Relaxed structures from a DFT study of Ga on Al's site next to interstitial N in AlN (P63mc)

They can include metastable forms, forms that only their symmetry keeps from distorting, and reference structures, such as a clean host or a free molecule. Many lattices were held, and may come from another functional. Learned potentials proposed many of the starting structures, and made any amorphous part.

A supercell with the defect (79 Al, 1 Ga and 81 N atoms, charge -3), relaxed in r2SCAN:
161
Lattice="-12.4285 0 0 6.2142 -5.3817 9.9579 -1.5536 13.4542 0" pbc="T T T"
Al -3.104 1.797 0.011
Al -7.769 4.418 0.008
Ga -12.45 12.544 0.043
Al -12.51 1.821 0.055
Al -10.897 9.763 0.055
Al -6.068 1.886 0.207
N -7.556 1.012 0.352
N -4.687 -0.878 1.896
N -1.558 -0.893 1.893
N -3.071 1.797 1.915
N -10.873 4.486 1.895
N -7.756 4.472 1.913
N -4.629 4.527 1.883
N -1.554 4.475 1.883
N -9.316 7.164 1.9
N -6.221 7.171 1.863
N -3.097 7.182 1.871
N 0.005 7.159 1.877
N -7.775 9.861 1.879
N -4.671 9.87 1.877
N -1.554 9.859 1.885
N -7.797 -0.994 1.98
N -10.902 -0.917 2.013
N -9.408 1.814 1.983
N -0.039 1.807 1.954
N -10.89 9.798 1.953
N -6.006 1.924 2.126
Al -7.715 0.923 2.239
Al -1.54 6.263 2.443
Al -6.236 8.963 2.448
Al -3.109 8.976 2.448
Al -4.682 11.682 2.443
Al -10.892 0.902 2.512
Al -1.551 0.894 2.518
Al -9.325 3.564 2.498
Al -3.11 3.592 2.498
Al 0.004 3.591 2.498
Al -10.87 6.27 2.481
Al -7.767 6.268 2.484
Al -4.661 6.298 2.456
Al -0.015 8.943 2.499
Al -9.313 8.96 2.506
Al -10.88 11.623 2.509
Al -1.575 11.647 2.506
Al -7.797 11.655 2.5
Al -4.595 0.899 2.572
Al -6.166 3.662 2.575
N -3.108 -1.752 4.315
N -4.673 6.286 4.327
N -1.513 6.254 4.313
N -6.228 8.954 4.322
N -3.108 8.969 4.333
N -9.335 -1.817 4.423
N -6.191 -1.815 4.408
N -0.021 -1.81 4.404
N -7.743 0.902 4.351
N -1.553 0.9 4.416
N 1.538 0.885 4.428
N -9.315 3.607 4.41
N -3.11 3.601 4.401
N 0.008 3.591 4.401
N -7.769 6.284 4.379
N 1.56 6.281 4.385
N -9.308 8.966 4.406
N -0.012 8.958 4.397
N -4.619 0.885 4.455
N -6.197 3.648 4.46
Al -4.694 9.899 4.849
Al -7.759 -0.886 4.927
Al -9.294 1.779 4.92
Al -6.21 1.805 4.933
Al -3.088 7.137 4.85
Al -4.654 -0.908 4.997
Al -1.566 -0.901 4.983
Al 1.546 -0.912 4.98
Al -3.097 1.809 5.015
Al 0.004 1.794 4.991
Al -7.767 4.502 5.004
Al -4.647 4.539 5.049
Al -1.549 4.489 4.978
Al 1.562 4.488 4.986
Al -9.313 7.176 4.987
Al -6.207 7.182 4.985
Al 0 7.166 4.975
Al -7.736 9.85 5.026
Al -1.566 9.855 4.976
Al 1.557 9.853 4.991
N -3.142 -3.464 6.655
N -3.015 7.08 6.652
N -6.239 7.158 6.848
N -6.166 -3.617 6.909
N -0.034 -3.614 6.883
N 3.106 -3.605 6.888
N -7.758 -0.906 6.86
N -4.661 -0.886 6.89
N -1.545 -0.889 6.878
N 1.545 -0.918 6.885
N -6.204 1.811 6.867
N -3.097 1.81 6.905
N 0 1.794 6.891
N 3.111 1.788 6.855
N -7.774 4.486 6.895
N -4.643 4.548 6.926
N -1.54 4.471 6.873
N 1.552 4.487 6.886
N -9.328 7.171 6.883
N 0.012 7.175 6.871
Al -3.222 8.899 7.191
Al -3.106 -1.804 7.443
Al 3.118 -1.803 7.45
Al -7.754 0.894 7.429
Al 1.561 0.888 7.441
Al -1.56 6.282 7.432
Al -6.2 -1.828 7.463
Al -0.012 -1.821 7.487
Al -4.662 0.902 7.46
Al -1.554 0.891 7.478
Al -6.186 3.619 7.463
Al -3.123 3.62 7.486
Al -0.004 3.589 7.47
Al 3.11 3.58 7.453
Al -7.756 6.288 7.465
Al 1.55 6.287 7.478
Al -0.019 8.969 7.487
Al 3.145 8.971 7.476
Al -4.599 6.518 7.621
Al -5.977 8.899 7.615
N -4.249 8.301 8.507
N -3.09 -1.868 9.34
N 1.555 0.913 9.345
N 4.65 0.888 9.345
N -1.617 6.316 9.326
N 1.572 -4.457 9.38
N 4.622 -4.485 9.375
N -6.232 -1.784 9.373
N 0.039 -1.775 9.38
N 3.109 -1.79 9.361
N -4.652 0.862 9.367
N -1.553 0.856 9.373
N -6.241 3.531 9.369
N -3.107 3.546 9.384
N -0.027 3.597 9.364
N 3.086 3.585 9.357
N -7.848 6.238 9.354
N 1.507 6.292 9.377
N -4.83 -4.434 9.489
N -4.708 6.092 9.494
Al -3.041 -3.777 9.895
Al -4.636 -0.957 9.944
Al 1.57 -0.871 9.948
Al 4.658 -0.896 9.942
Al -6.214 1.755 9.936
Al -0.015 1.79 9.932
Al 3.107 1.797 9.928
Al -1.598 4.527 9.942
Al 1.531 4.493 9.936
Al 4.656 4.468 9.939
Al -3.239 7.316 9.896
Al -3.099 1.761 9.956
Al -0.076 7.206 9.954
Al 3.079 7.181 9.952
